r2SCAN+rVV10 run on Ru(0001)–Li-terminated LiAlO2(101) interface (remark: this method failed a lab check: a work of adhesion's change between two substrates) finished: ideal work of separation = 0.86 J m⁻², W_adh (upper limit 2 × metal surface energy) = 0.86 J m⁻², angle of contact = 137 degrees